First-principles data

BeCdSSe [P3m1, trigonal]; r2SCAN; calculated energy band gap: 2.19 eV